Simulation summary

Within PBEsol ΔSCF on r²SCAN+rVV10 geometries, a C atom (in C8H19N2OW; bonded to 3 H and C; one of 6 alike) of the adsorbed product of the step O-W(NtBu)2(NMe2)* + H2O → O-W(NtBu)2(OH)* + HNMe2 (earlier: W(NtBu)2(NMe2)2 binds at O-H and loses NMe2 as HNMe2) on α-cristobalite SiO₂(101) surface with 4.9 single silanol groups per nm² (coverage 0.61 per nm²) (remark: its lab check passed, but had no case like this; the product may have lower forms) is found to have a C 1s core-electron binding energy (CEBE) from the adsorbate-free substrate's vacuum level on a scale anchored to one measured line of 289.94 eV.